Computed values

The complex formed by a N-for-O substitution and a C-for-Al substitution (N_O–C_Al) in α-Al2O3 in #167 (charge -2, atom: Al with 5 O at 1.77 to 2.06 Å and 1 N at 2.10 Å, 2.1 Å from the defect) was studied in r2SCAN meta-GGA, where its ground-state Bader charge of Al equals 2.50 e and its defect-induced change in the Bader charge on aluminum equals -0.01 e.
The complex formed by a H interstitial and a Ge-for-Al substitution (H_i–Ge_Al) in AlN (charge 0, atom: Al with 1 H at 1.80 Å and 4 N at 1.90 to 1.95 Å, 1.8 Å from the defect) was studied in r2SCAN meta-GGA, where its ground-state Bader charge of Al equals 2.42 e and its defect-induced change in the Bader charge on aluminum equals 0.01 e.